crystal & symmetry & system & method & result \\
\hline
SrBiO₃ & R3, #146 & temperature: 900, doping: 19 & a constant relaxation time in r2SCAN with spin-orbit coupling & CRTA Seebeck coefficient α at 900 K for 10¹⁹ cm⁻³ electron doping -598 μV K⁻¹; thermoelectric power from the band structure alone for 10¹⁹ holes/cm³ at 900 K 658 μV K⁻¹ \\
MgBeSi₂P₄ & I-4, #82 & temperature: 900, bands: hse06, doping: 19 & Boltzmann transport at a constant relaxation time (r2SCAN's bands fitted to HSE06's, with spin-orbit coupling) & CRTA Seebeck coefficient α at 900 K for 10¹⁹ cm⁻³ electron doping -380 μV K⁻¹; electron inertial (conductivity) effective mass at 900 K for n = 10¹⁹ cm⁻³ 0.41 m_0; N_v*K* for 10¹⁹ electrons/cm³ at T = 900 K 1.9; (S²σ)_max for electron doping (CRTA, τ = 10 fs, T = 900 K) 48.5 μW/(cm K²); (S²σ)_max for electron doping along the highest-PF axis (CRTA, τ = 10 fs, T = 900 K) 53.1 μW/(cm K²); n-type power factor anisotropy at 900 K (best-axis peak over worst-axis value at the same doping) 1.4 \\
Ba3W2O9 & R-3c & temperature: 900, bands: hse06, doping: 19 & Boltzmann transport at a constant relaxation time (r2SCAN's bands fitted to HSE06's, with spin-orbit coupling) & CRTA Seebeck coefficient α at 900 K for 10¹⁹ cm⁻³ electron doping -598 μV K⁻¹; electron inertial (conductivity) effective mass at 900 K for n = 10¹⁹ cm⁻³ 10.55 m_0; N_v*K* for 10¹⁹ electrons/cm³ at T = 900 K 0.2; (S²σ)_max for electron doping (CRTA, τ = 10 fs, T = 900 K) 9.4 μW/(cm K²); (S²σ)_max for electron doping along the highest-PF axis (CRTA, τ = 10 fs, T = 900 K) 13.1 μW/(cm K²); n-type power factor anisotropy at 900 K (best-axis peak over worst-axis value at the same doping) 1.7 \\
ZnBeSe₂ & I-42d, #122 & temperature: 900, bands: hse06, doping: 19 & Boltzmann transport at a constant relaxation time (r2SCAN's bands fitted to HSE06's, with spin-orbit coupling) & CRTA Seebeck coefficient α at 900 K for 10¹⁹ cm⁻³ electron doping -400 μV K⁻¹; electron inertial (conductivity) effective mass at 900 K for n = 10¹⁹ cm⁻³ 0.41 m_0; N_v*K* for 10¹⁹ electrons/cm³ at T = 900 K 2.4; (S²σ)_max for electron doping (CRTA, τ = 10 fs, T = 900 K) 52.4 μW/(cm K²); (S²σ)_max for electron doping along the highest-PF axis (CRTA, τ = 10 fs, T = 900 K) 60.3 μW/(cm K²); n-type power factor anisotropy at 900 K (best-axis peak over worst-axis value at the same doping) 1.8 \\
Ga2GeTe & I-42d & temperature: 900, bands: hse06, doping: 19 & Boltzmann transport at a constant relaxation time (r2SCAN's bands fitted to HSE06's, with spin-orbit coupling) & CRTA Seebeck coefficient α at 900 K for 10¹⁹ cm⁻³ electron doping -346 μV K⁻¹; electron inertial (conductivity) effective mass at 900 K for n = 10¹⁹ cm⁻³ 0.15 m_0; N_v*K* for 10¹⁹ electrons/cm³ at T = 900 K 5.9; (S²σ)_max for electron doping (CRTA, τ = 10 fs, T = 900 K) 96.9 μW/(cm K²); (S²σ)_max for electron doping along the highest-PF axis (CRTA, τ = 10 fs, T = 900 K) 105.4 μW/(cm K²); n-type power factor anisotropy at 900 K (best-axis peak over worst-axis value at the same doping) 1.3 \\
BiSb3Te6 & R3m & temperature: 900, bands: hse06, doping: 19 & Boltzmann transport at a constant relaxation time (r2SCAN's bands fitted to HSE06's, with spin-orbit coupling) & CRTA Seebeck coefficient α at 900 K for 10¹⁹ cm⁻³ electron doping -3 μV K⁻¹; electron inertial (conductivity) effective mass at 900 K for n = 10¹⁹ cm⁻³ 0.32 m_0; N_v*K* for 10¹⁹ electrons/cm³ at T = 900 K 1.1; (S²σ)_max for electron doping (CRTA, τ = 10 fs, T = 900 K) 10.2 μW/(cm K²); (S²σ)_max for electron doping along the highest-PF axis (CRTA, τ = 10 fs, T = 900 K) 14.6 μW/(cm K²); n-type power factor anisotropy at 900 K (best-axis peak over worst-axis value at the same doping) 10.1 \\
ordered MgSe₀.₂S₀.₈ & R-3m, #166 & temperature: 900, bands: hse06, doping: 19 & Boltzmann transport at a constant relaxation time (r2SCAN's bands fitted to HSE06's, with spin-orbit coupling) & CRTA Seebeck coefficient α at 900 K for 10¹⁹ cm⁻³ electron doping -393 μV K⁻¹; electron inertial (conductivity) effective mass at 900 K for n = 10¹⁹ cm⁻³ 0.36 m_0; N_v*K* for 10¹⁹ electrons/cm³ at T = 900 K 2.8; (S²σ)_max for electron doping (CRTA, τ = 10 fs, T = 900 K) 34.8 μW/(cm K²); (S²σ)_max for electron doping along the highest-PF axis (CRTA, τ = 10 fs, T = 900 K) 37.6 μW/(cm K²); n-type power factor anisotropy at 900 K (best-axis peak over worst-axis value at the same doping) 1.3 \\
BaCuCl₃ & P2₁/c, #14 & temperature: 900, bands: hse06, doping: 19 & Boltzmann transport at a constant relaxation time (r2SCAN's bands fitted to HSE06's, with spin-orbit coupling) & CRTA Seebeck coefficient α at 900 K for 10¹⁹ cm⁻³ electron doping -394 μV K⁻¹; electron inertial (conductivity) effective mass at 900 K for n = 10¹⁹ cm⁻³ 1.28 m_0; N_v*K* for 10¹⁹ electrons/cm³ at T = 900 K 0.4; (S²σ)_max for electron doping (CRTA, τ = 10 fs, T = 900 K) 8.4 μW/(cm K²); (S²σ)_max for electron doping along the highest-PF axis (CRTA, τ = 10 fs, T = 900 K) 10.1 μW/(cm K²); n-type power factor anisotropy at 900 K (best-axis peak over worst-axis value at the same doping) 1.9 \\
m-LaVO₄ & - & temperature: 900, bands: hse06, doping: 19 & Boltzmann transport at a constant relaxation time (r2SCAN's bands fitted to HSE06's, with spin-orbit coupling) & CRTA Seebeck coefficient α at 900 K for 10¹⁹ cm⁻³ electron doping -641 μV K⁻¹; electron inertial (conductivity) effective mass at 900 K for n = 10¹⁹ cm⁻³ 10.27 m_0; N_v*K* for 10¹⁹ electrons/cm³ at T = 900 K 0.3; (S²σ)_max for electron doping (CRTA, τ = 10 fs, T = 900 K) 15.2 μW/(cm K²); (S²σ)_max for electron doping along the highest-PF axis (CRTA, τ = 10 fs, T = 900 K) 18.8 μW/(cm K²); n-type power factor anisotropy at 900 K (best-axis peak over worst-axis value at the same doping) 1.6 \\
chalcopyrite AgGaSe₂ & I-42d, #122 & temperature: 900, bands: hse06, doping: 19 & Boltzmann transport at a constant relaxation time (r2SCAN's bands fitted to HSE06's, with spin-orbit coupling) & CRTA Seebeck coefficient α at 900 K for 10¹⁹ cm⁻³ electron doping -189 μV K⁻¹; electron inertial (conductivity) effective mass at 900 K for n = 10¹⁹ cm⁻³ 0.16 m_0; N_v*K* for 10¹⁹ electrons/cm³ at T = 900 K 0.8; (S²σ)_max for electron doping (CRTA, τ = 10 fs, T = 900 K) 6.7 μW/(cm K²); (S²σ)_max for electron doping along the highest-PF axis (CRTA, τ = 10 fs, T = 900 K) 6.8 μW/(cm K²); n-type power factor anisotropy at 900 K (best-axis peak over worst-axis value at the same doping) 1.0 \\